Simulation summary

[PBEsol] Li2 Mn1 O2(0001) slab (P-3m1, No. 164), 5.2 Å thick film: surface energy per unit area = 0.48 J/m²
[PBE+D3(BJ)] Al1 Ga1 O3 (R3c, No. 161): ΔHf = -2.47 eV atom⁻¹